First-principles data

[DD-RSH-CAM] ordered Ga0.5Al0.5N (P4/nmm, #129), at 2 GPa: calculated band gap = 4.08 eV
[HSE12] TaAuAg (P4/nmm): calculated band gap = 0.00 eV
[PBEsol+D3(BJ)] AuSr (R-3m, #166) (remark: doubtful: it relaxed to a cell whose proportions differ from the given one's by over 8%): calculated band gap = 0.00 eV
[r2SCAN+D3(BJ)] ZnSe (P63/mmc): calculated band gap = 0.00 eV; vs observed: ZnSe (F-43m): band gap 2.7 eV (p-type)
[hybrid DFT (HSE06)] GaO12Sc6Y (R-3, #148): calculated band gap = 6.11 eV
[hybrid DFT (HSE06)] K2NaO8V (I-42m, #121): calculated band gap = 3.03 eV
[optB88-vdW] Sr3AlO4F (I4/mcm): calculated band gap = 4.39 eV
[WC] Co2MgTa (P4/mmm, #123): calculated band gap = 0.00 eV
[WC] BaAuSn2Ge (I4mm): calculated band gap = 0.00 eV
[N12-SX] Na2S4SnZn (I-42m, #121): calculated band gap = 2.67 eV; vs observed: Na2S4SnZn (tetragonal, I-4): band gap 3.1 eV
[DD-RSH-CAM] AsRhSe (P2_13, #198), at 20 GPa: calculated band gap = 1.57 eV
[DD-r2SCANH] RbMgAgTe2 (I-4m2), -0.5% uniaxial strain along [001]: calculated band gap = 2.99 eV
[GW (G₀W₀@HSE06)] WMoTe4 (R3m): calculated band gap = 1.42 eV
[DD-r2SCANH] AlNbO4 (Cmmm, #65), +2% (100) biaxial strain: calculated band gap = 3.76 eV
[HISS+SOC] BiO8SbV2 (P2, #3), +3% (100) biaxial strain: calculated band gap = 3.89 eV
[hybrid DFT (HSE06)] F6RbRhSr (P312, #149): calculated band gap = 4.48 eV